First-principles data

wurtzite GaN with Sc on 50% of the cation sites, (0001) film at -3% biaxial strain, one quasi-random Ga24Sc24N48 cell, uniform polarization reversal through the layered hexagonal structure by GGA-PBEsol (remark: the same calculation in r2SCAN+rVV10 missed its lab check; real films switch at far lower fields) → Ec,int from the path's maximum slope, forward direction 26.3 MV/cm, backward-switching intrinsic Ec, from the steepest gradient of the energy–polarization path 25.6 MV/cm
polar orthorhombic (Pca21) Hf0.5Zr0.5O2 with Al on 6.25% of the cation sites, Y on 6.25% of the cation sites and compensating vacancies on 3.12% of the O sites, stress-free, one quasi-random Hf14Zr14Al2Y2O62 cell, uniform polarization reversal with oxygen crossing the cation planes, through Pbcm by r²SCAN+rVV10 (remark: this method missed its lab check; real films switch at far lower fields) → Ec,int from the path's maximum slope, forward direction 14.7 MV/cm, backward-switching intrinsic Ec, from the steepest gradient of the energy–polarization path 16.1 MV/cm
(Zn, Ta)-codoped w-GaN with Zn on 33.3% and Ta on 16.7% of cation sites, stress-free, one quasi-random Ga24Zn16Ta8N48 cell, uniform polarization reversal through the layered hexagonal structure by r²SCAN (remark: the same calculation in r2SCAN+rVV10 missed its lab check; real films switch at far lower fields) → Ec,int from the path's maximum slope, forward direction 18.8 MV/cm, backward-switching intrinsic Ec, from the steepest gradient of the energy–polarization path 22.8 MV/cm
Ce-doped Pca21 ZrO2, 12.5% of cation sites, with (100)-layered dopants occupying adjacent cation planes in sequence, stress-free, Zr28Ce4O64 cell, uniform polarization reversal through the tetragonal structure by GGA-PBEsol (remark: the same calculation in r2SCAN+rVV10 missed its lab check; real films switch at far lower fields) → Ec,int from the path's maximum slope, forward direction 6.9 MV/cm, backward-switching intrinsic Ec, from the steepest gradient of the energy–polarization path 7.0 MV/cm
polar orthorhombic (Pca21) ZrO2 with Y on 6.25% of the cation sites, compensating vacancies on 1.56% of the O sites and uncompensated vacancies on 3.12% of the O sites, stress-free, one quasi-random Zr30Y2O61 cell, uniform polarization reversal through the tetragonal structure by r²SCAN+rVV10 (remark: this method missed its lab check; real films switch at far lower fields) → Ec,int from the path's maximum slope, forward direction 9.6 MV/cm, backward-switching intrinsic Ec, from the steepest gradient of the energy–polarization path 5.3 MV/cm
polar orthorhombic (Pca21) ZrO2 with Al on 6.25% of the cation sites and compensating vacancies on 1.56% of the O sites, (111) film at 0% biaxial strain, one quasi-random Zr30Al2O63 cell, uniform polarization reversal with oxygen crossing the cation planes, through Pbcm by LDA (remark: the same calculation in r2SCAN+rVV10 missed its lab check; real films switch at far lower fields) → Ec,int from the path's maximum slope, forward direction 16.6 MV/cm, backward-switching intrinsic Ec, from the steepest gradient of the energy–polarization path 15.1 MV/cm
HfO2 in the polar orthorhombic Pca2_1 structure with Gd replacing 6.25% and Ti replacing 3.12% of the cations, charge-balanced by vacancies on 1.56% of the O sites, stress-free, one quasi-random Hf29Gd2TiO63 cell, uniform polarization reversal with the polar and spacer layers swapping roles by GGA-PBEsol (remark: the same calculation in r2SCAN+rVV10 missed its lab check; another path to the same state is lower; real films switch at far lower fields) → Ec,int from the path's maximum slope, forward direction 14.1 MV/cm, backward-switching intrinsic Ec, from the steepest gradient of the energy–polarization path 12.8 MV/cm
Y-substituted wurtzite Al0.67Sc0.33N (8.33% cation-site substitution), (0001) film at -2% biaxial strain, one quasi-random Al28Sc16Y4N48 cell, uniform polarization reversal through the layered hexagonal structure by r²SCAN (remark: the same calculation in r2SCAN+rVV10 missed its lab check; real films switch at far lower fields) → Ec,int from the path's maximum slope, forward direction 36.8 MV/cm, backward-switching intrinsic Ec, from the steepest gradient of the energy–polarization path 35.6 MV/cm
HfO2:Ca (Pca2₁, 3.12% cation-site substitution, 1.56% of O sites vacant for charge balance), (001) film at -3% biaxial strain, one quasi-random Hf31CaO63 cell, uniform polarization reversal with the polar and spacer layers swapping roles by LDA (remark: the same calculation in r2SCAN+rVV10 missed its lab check; real films switch at far lower fields) → Ec,int from the path's maximum slope, forward direction 14.1 MV/cm, backward-switching intrinsic Ec, from the steepest gradient of the energy–polarization path 14.1 MV/cm
columnar-ordered Sc-substituted wurtzite GaN (Sc on 41.7% of cation sites, filled columns parallel to the c axis), stress-free, Ga28Sc20N48 cell, uniform polarization reversal through the layered hexagonal structure by LDA (remark: the same calculation in r2SCAN+rVV10 missed its lab check; real films switch at far lower fields) → Ec,int from the path's maximum slope, forward direction 14.9 MV/cm, backward-switching intrinsic Ec, from the steepest gradient of the energy–polarization path 14.9 MV/cm
wurtzite-type AlN with indium on 25% of the cation sites, segregated to every second (0001) plane, stress-free, Al36In12N48 cell, uniform polarization reversal through the layered hexagonal structure by LDA (remark: the same calculation in r2SCAN+rVV10 missed its lab check; real films switch at far lower fields) → Ec,int from the path's maximum slope, forward direction 38.7 MV/cm, backward-switching intrinsic Ec, from the steepest gradient of the energy–polarization path 38.6 MV/cm
titanium-doped HfO2 in the polar Pca2_1 phase, Ti on 6.25% of cation sites, (111) film at -3% biaxial strain, one quasi-random Hf30Ti2O64 cell, uniform polarization reversal through the tetragonal structure by r²SCAN+rVV10 (remark: this method missed its lab check; real films switch at far lower fields) → Ec,int from the path's maximum slope, forward direction 11.6 MV/cm, backward-switching intrinsic Ec, from the steepest gradient of the energy–polarization path 12.1 MV/cm